DFT results

Formula  Space group  Method  Remark  Result
Pb3Sn2SeTe4  I4mm  r²SCAN+rVV10  doubtful: the gap is so narrow that the bands may be inverted  hole effective mass (harmonic mean over directions) 0.137 mₑ
Pb4SnTe5  Immm  DFT-HSE06  doubtful  hole effective mass (harmonic mean over directions) 0.098 mₑ
YAgTeSe  Cmm2  DFT-PBEsol  -  hole effective mass (harmonic mean over directions) 0.423 mₑ; Voigt–Reuss–Hill shear modulus 24.16 GPa; polycrystalline Young's modulus (Hill) 62.60 GPa; highest Γ-point phonon frequency of the simulation cell 186.3 cm-1; Poisson's ratio from the Hill-averaged bulk and shear moduli 0.295; longitudinal acoustic velocity (polycrystalline average) 3.572 km/s
NaKTe  F-43m  mTASK  doubtful  hole effective mass (harmonic mean over directions) 2.430 mₑ
CsKPdGe2  P-6m2  DFT-PBEsol  doubtful  hole effective mass (harmonic mean over directions) 0.618 mₑ
Mo4Sn3PbO16  R3  DFT (LDA)  -  hole effective mass (harmonic mean over directions) 3.387 mₑ
Ga4AlInAs2Sb4  C2  HISS  -  hole effective mass (harmonic mean over directions) 0.135 mₑ; ΔE_mix vs. Imm2 Ga2AlAsSb2 and Imm2 Ga2InAsSb2 -0.287 meV atom⁻¹
CoIr3Sb4Se4  R3  DFT-r2SCAN  -  hole effective mass (harmonic mean over directions) 0.400 mₑ